{"formula": "K2NaLaF6", "sg": "P4/mbm, no. 127", "xc": "r2SCAN", "relative energy vs. I4/m ordering [meV atom⁻¹]": 35.48}